Calculated properties

When a neutral Pt vacancy (next to 3 Se and 3 Te) in PtSeTe (P-3m1) (36-atom cell) is calculated with TM, the density of states within about 0.4 eV of the Fermi energy is 0.368 states/eV per atom.
When lanthanum nitride (LaN2) (I4/mmm) is calculated with PET-MAD-S 1.6 (machine-learned potential) (remark: doubtful: the cell is unstable against strain in DFT), the isotropic shear modulus μ (Hill approximation) is 54.25 GPa, the isotropic Young's modulus in the Voigt–Reuss–Hill (VRH) scheme is 141.4 GPa, the elastic constant C11 is 159.5 GPa, the elastic constant C12 is 82.11 GPa, the elastic constant C13 is 79.00 GPa and the elastic constant C33 is 321.6 GPa.
When tantalum disilicide (TaSi2) (P3212) is calculated with MN15-L, the density of states within about 0.4 eV of the Fermi energy is 0.277 states/eV per atom.
When the (11-20) surface of PbSnPo2 (R-3m) (4.6 Å film) is calculated with DFT-HSE06, the electron affinity (EA) is 3.59 eV.
We ran DFT-PBEsol on Mg8Bi (I4/mmm) and found that its ΔH_f is -0.05 eV atom⁻¹.
When the Co-Ni-Pt-Cu compound Co2NiPt7Cu6 (P1) is calculated with DFT-PBEsol, the ΔH_f is -0.03 eV atom⁻¹.
When stannite Cu2HgSiTe4 (100) (9.1 Å thick) is calculated with DFT-r2SCAN (remark: doubtful: it includes the strain energy of another functional's geometry), the surface energy per unit area is 0.51 J m-2.
When ordered Cd0.6Zn0.4S0.4Se0.6 (11-20) (R3m) (6.1 Å thick) is calculated with DFT-HSE06, the electron affinity (EA) is 3.68 eV.